Computed values

Mn₂TlO₄ (space group Pnma)
functional: PBE+U
a-axis lattice constant: 9.547 Å
cell length b: 2.946 Å
unit-cell parameter c: 13.58 Å

Ba₃TaTi₂O₉ (space group P4/mmm), +1% uniaxial strain along [110]
functional: PBE
remark: doubtful
magnetic moment per atom: 0.04 Bohr magnetons per atom

wurtzite GaAs (space group P63mc)
functional: PET-MAD-S 1.6+D3(BJ) (machine-learned potential)
arithmetic mean of the Voigt and Reuss shear moduli: 40.84 GPa
isotropic Young's modulus in the Voigt–Reuss–Hill (VRH) scheme: 101.6 GPa
C11: 126.1 GPa
C12: 43.41 GPa
C13: 27.36 GPa
C33: 147.6 GPa
lab value: GaAs (F-43m): shear modulus 47 GPa (polycrystal, 298 K), Young's modulus 116 GPa

antifluorite potassium hexabromorhenate, +2% biaxial strain in the (111) plane
functional: optB86b-vdW
remark: not the ground state
magnetic moment per atom: 0.33 Bohr magnetons per atom

MoSeTe (space group P3m1)
functional: LDA
formation energy: -0.32 eV/atom

Ba₂MnNiO₆ (space group P4/mmm), +1% uniaxial strain along [110], other dimensions held
functional: PBEsol
N(E) within ~0.2 eV of EF: 1.003 states/eV per atom
spin polarization near the Fermi level: 3.42 %
highest spin magnetic moment among all atomic sites: 2.352 μ_B

ordered GeSe₀.₅Te₀.₅ (space group Cm), -0.75% uniaxial strain along [010]
functional: HSE06@PBE
theoretical minimum direct energy gap: 0.977 eV

ordered In₀.₆Ga₀.₄N (space group C2/m)
functional: PBEsol
crystallographic density Dx: 8.084 g cm⁻³
average nearest-neighbor distance: 2.143 Å
a-axis lattice constant: 9.954 Å
cell length b: 4.530 Å
unit-cell parameter c: 7.056 Å
β angle of the conventional unit cell: 134.3 deg

Ho₂PrCr₆Bi₆ (space group C2)
functional: PBE
remark: 4f levels left out
theoretical k-mesh bandgap (can be wider than the actual bandgap, values under 0.1 eV given as 0): 0.00 eV

ordered Ba₀.₅Sr₀.₅TiO₃ (space group Cm)
functional: r²SCAN
volume: 12.5 Å³ per atom

ordered In₀.₅Ga₀.₅N (space group P3m1), P3m1 order with 38% unlike pairs
functional: BLYP
remark: doubtful: it includes the strain energy of another functional's geometry
formation energy: -0.13 eV/atom

ScYN₂ (space group P4/mmm)
functional: MACE-MPA-0 (machine-learned potential)
arithmetic mean of the Voigt and Reuss shear moduli: 142.6 GPa
isotropic Young's modulus in the Voigt–Reuss–Hill (VRH) scheme: 339.8 GPa
C11: 374.9 GPa
C12: 79.06 GPa
C13: 94.11 GPa
C33: 368.5 GPa